Simulation summary

Compound; System; Theory; Remark; Quadrupole coupling C_Q of ¹¹⁵In [MHz]; Field-gradient asymmetry η
a-InGaZnO4; "In atom (bonded to 6 O and 1 H; to 6 O without the defect; 1.93 Å from the defect) at interstitial H (charge -1; as H on metal; nearest metals Zn at 1.7 Å, In at 1.9 Å, Zn at 2.4 Å, In at 3.1 Å and Ga at 3.5 Å)"; r²SCAN; "such values missed their lab check, which had only other elements; a learned potential made the glass; usually not the lowest form at this charge"; 158; 0.26